Simulation summary

Formula & Case & Theory & Remark & E_ads before reaction (negative = bound) [eV] \\
\hline
otherwise H-passivated Si(001)-2×1 surface with non-rebonded SB steps & reaction GeH2(g) → GeH2* (addition to dangling bonds; the Ge atom bridges the two sites) at two neighbouring atoms of a step's edge (bare Si and bare Si), 4.73 nm² cell & HSE06-D3(BJ)//r²SCAN+rVV10 & not checked against measurements; a structure isn't fully relaxed; one of the step's bonds has already formed & -2.18 \\
alpha-cristobalite SiO₂ (101) surface bearing 4.9 F per square nanometre & etch step (*O)3SiF + CF3(g) → (*O)2SiF• + *OCF3 (CF3• breaking the Si-O back bond, from the O side), 1.63 nm² cell & ωB97M-V//r²SCAN+rVV10 with a CCSD(T) cluster correction & not checked against measurements & -0.20 \\